K2AgAs in Cmcm by DFT-r2SCAN -> ΔHf -0.51 eV/atom
Mo2O9TeTl2 in C2/c by r2SCAN+rVV10 -> ΔHf -1.69 eV/atom
IrLa4 in Pbcm by DFT-PBEsol -> ΔHf -0.31 eV/atom
Mo2Co in I4/mcm by DFT-r2SCAN -> ΔHf 0.13 eV/atom
Fe6La2Si6Sr in I4/mmm by DFT-r2SCAN -> ΔHf -0.40 eV/atom
Cd2GeTe4 in I-4 by DFT-HSE06 -> ΔHf -0.35 eV/atom
Cd3Cs2Te4 in Ibam by r2SCAN+rVV10 -> ΔHf -0.87 eV/atom
Al23BIn8P32 in P-42m by r2SCANh -> ΔHf -0.63 eV/atom
PdSeTe in P3m1 by optB86b-vdW -> ΔHf -0.32 eV/atom
CdCuF4 in I4/mcm by DFT-r2SCAN -> ΔHf -2.17 eV/atom
Sr2HoTaO6 in Fm-3m by DFT-r2SCAN -> ΔHf -3.43 eV/atom
InTa3 in Pm-3n by DFT-r2SCAN -> ΔHf 0.08 eV/atom
Rb4Se4Zr in P4_2/nmc by r2SCAN+rVV10 -> ΔHf -1.51 eV/atom
Hf2Co in Fd-3m by DFT-r2SCAN -> ΔHf -0.19 eV/atom
C7Y4 in P2_1/c by r2SCAN+rVV10 -> ΔHf -0.47 eV/atom
La3Ni4P4 in Immm by DFT-r2SCAN -> ΔHf -1.17 eV/atom
Li8Au in I4/mmm by DFT-r2SCAN -> ΔHf -0.17 eV/atom
OsSb in P6_3/mmc by DFT-r2SCAN -> ΔHf 0.31 eV/atom
scheelite-type sodium metaperiodate by DFT-HSE06 -> ΔHf -0.55 eV/atom [experiment: formation enthalpy = -429.3 kJ/mol (298.15 K)]
zircon gadolinium orthovanadate by DFT-r2SCAN -> ΔHf -3.25 eV/atom
BaGePt in P2_13 by DFT-r2SCAN -> ΔHf -1.02 eV/atom
Pd8Te in I4/mmm by DFT-r2SCAN -> ΔHf -0.13 eV/atom
Mo7Nb3 in C2/m by DFT-r2SCAN -> ΔHf -0.10 eV/atom
BaNd2S4 in I-42d by r2SCAN+rVV10 -> ΔHf -2.43 eV/atom
CdGaSbSe in R3m by r2SCAN+rVV10 -> ΔHf -0.45 eV/atom
LiPt7 in Fm-3m by DFT-PBEsol -> ΔHf -0.24 eV/atom
beta′-LZP by r2SCAN+rVV10 -> ΔHf -2.97 eV/atom
O48Pb8SiTi15 in Cm by B3LYP -> ΔHf -2.46 eV/atom
As2TeSe6 in C2/m by r2SCAN+rVV10 -> ΔHf 0.00 eV/atom
Sc3Zr4N8 in C2/m by DFT-r2SCAN -> ΔHf -1.91 eV/atom
Zr in Fm-3m by DFT-r2SCAN -> ΔHf 0.07 eV/atom
wurtz-kesterite CZSiS by DFT-r2SCAN -> ΔHf -0.68 eV/atom